{"formula": "(01-11)-oriented trigonal Mg2Ni2Sn surface", "sg": "P-3m1", "case": "nonmagnetic calculation", "xc": "r²SCAN+rVV10", "γ_surf [J/m^2]": 1.26}
{"formula": "tetragonal Cd2S4Si", "sg": "I-4", "case": "temperature: 600, bands: hse06, carriers: electrons, doping: 19", "xc": "r²SCAN's bands fitted to HSE06's (with spin-orbit coupling)", "Eg used (HSE06+SOC) [eV]": 3.07}
{"formula": "(01-15)-oriented rhombohedral Cr3Mg2S8Y surface", "sg": "R-3m", "xc": "r2SCAN", "remark": "may be polar", "γ_surf [J/m^2]": 0.80}
{"formula": "Ta2Se", "sg": "P4/nmm", "xc": "r²SCAN+rVV10, for the best-conducting or the mean polarisation", "remark": "above a zero of ε1 at 0.88 eV that is too damped to count", "energy of the lowest-lying plasmon mode for the most conducting or the mean polarization [eV]": 21.89}
{"formula": "Zr3Mn4Si4", "sg": "Immm", "xc": "r2SCAN", "mass density [g cm⁻³]": 5.87, "E_hull (compound itself excluded from the hull) [meV/atom]": 33, "atomization energy per atom [eV/atom]": 5.09, "N(EF) [per eV per atom]": 0.40}
{"formula": "orthorhombic Ca3In2O6", "sg": "Pmc21", "xc": "r²SCAN+U", "mass density [g cm⁻³]": 5.08, "E_hull (compound itself excluded from the hull) [meV/atom]": 30}
{"formula": "tetragonal AgSn2Th", "sg": "I4/mmm", "xc": "the bands' velocities (r²SCAN, with PBEsol's spin-orbit correction)", "plasma energy ħω_p (r2SCAN) [eV]": 3.61}
{"formula": "tetragonal Ca2F8NaPr", "sg": "I4/mmm", "xc": "HSE06", "remark": "4f levels left out", "calculated bandgap [eV]": 9.24}
{"formula": "ilmenite NaSbO3", "sg": "R-3", "xc": "r²SCAN with the gap of HSE06, with independent particles", "largest principal static electronic refractive index n(0)": 1.76, "effective single-oscillator energy [eV]": 10.8}
{"formula": "orthorhombic CrV4W", "sg": "Cmmm", "xc": "r2SCAN", "net spin moment [μB per atom]": 0.00}
{"formula": "monoclinic Br6GdRb3", "sg": "C2", "xc": "r2SCAN", "remark": "the magnetic order is undecided", "highest magnetic moment on any atom [μB]": 6.97, "μ_0M_s [T]": 0.18, "magnetic energy difference ΔE = E_other − EFM (lowest-energy other order) [meV per magnetic atom]": 0.0}
{"formula": "cubic Sb3Se3Te", "sg": "I-43m", "xc": "r²SCAN+rVV10, harmonic", "square root of the one-axis MSD of tellurium atoms at 298 K from vdW-corrected r²SCAN [Å]": 0.1434}
{"formula": "(01-15)-oriented rhombohedral TiW7 surface", "sg": "R-3m", "xc": "r²SCAN+rVV10", "γ_surf [J/m^2]": 3.98}
{"formula": "tetragonal CaRu2Si2", "sg": "I4/mmm", "xc": "r2SCAN", "bulk modulus K [GPa]": 125}
{"formula": "(211)-oriented tetragonal In2SSe2 surface", "sg": "I41md", "xc": "r²SCAN+rVV10", "γ_surf [J/m^2]": 0.46}
{"formula": "rhombohedral AsSeZr2", "sg": "R3m", "xc": "r2SCAN", "E_f [eV/atom]": -1.33}